Calculations on monoclinic SnHfSiO6 (P2, No. 3) with DFT (PBEsol) yield a min. Sn–1NN distance of 1.929 angstrom and a d_max from Sn to its first coordination shell of 1.929 angstrom. Calculations on monoclinic TiSnS2Se2 (P2/m, No. 10) with PBE+D3(BJ) yield a min. Sn–1NN distance of 2.571 angstrom and a d_max from Sn to its first coordination shell of 2.723 angstrom. Calculations on monoclinic ordered Sn0.5Ge0.25Si0.25 (Pm, No. 6) with DFT (PBE) yield a min. Sn–1NN distance of 2.616 angstrom and a d_max from Sn to its first coordination shell of 2.893 angstrom. Calculations on Ag4PdNiSn2 (Pm) with DFT (PBEsol) yield a min. Sn–1NN distance of 2.738 angstrom and a d_max from Sn to its first coordination shell of 3.080 angstrom.